DFT results

| Compound | System | Method | Adlayer formation energy per adsorbate at 0.8/nm², with gaseous CH4 and H2 as reference states [eV] |
|---|---|---|---|
| molybdenum (111) substrate carrying an adsorbed layer of atomic carbon | 1.2 nm² of surface per periodic cell | optB88-vdW//rev-vdW-DF2 | 1.20 |